Calculated properties

[r²SCAN+rVV10] non-centrosymmetric orthorhombic Pca21 ZrO₂ co-substituted with N on 3.12% of the anion positions and Cl on 3.12% of the anion positions, stress-free, Zr32O60N2Cl2 cell, lowest unconstrained path found for polarization reversal in 32 formula units (remark: not checked against measurements): energy barrier for polarization reversal = 44.2 meV per formula unit
[HSE06 ΔSCF on r²SCAN+rVV10 geometries] bare hexagonal La2O3(0001), Cl atom (in ClH2Si; bonded to Si, and to La of the surface) of reacted SiH2Cl2 (split into ClH2Si (on La and O) and Cl (on La)), coverage 0.83 per nm² (remark: its lab check passed, but had no case like this; other products may be lower; a little less sure, as it converged slowly): binding energy Eb of the chlorine 2p3/2 level with respect to the vacuum level of the surface without adsorbates (calibrated to one measured line) = 204.39 eV
[HSE06 on r²SCAN geometries] amorphous In-Ga oxide (In:Ga = 3:1), In atom (bonded to 5 O; 3.84 Å from the defect) at interstitial H (charge -1; as a hydroxyl; nearest metals In at 2.4 Å, Ga at 2.6 Å, In at 2.6 Å, In at 2.7 Å and In at 2.8 Å) (remark: such values missed their lab check, which had only other elements; a learned potential made the glass; it may ionize in a larger cell; metals trap two of the electrons, and in HSE06 such forms are almost never as stable as charge +1): ¹¹⁵In C_Q = 218 MHz
[r²SCAN on HSE06 geometries] monoclinic ZrO2 (space group P21/c), Ag on Zr's site, charge -2, spin 1/2, about C1 symmetry: sum of Ag atomic spin populations = 0.48 electrons, sum of O atomic spin populations = 0.50 electrons, sum of Zr atomic spin populations = 0.02 electrons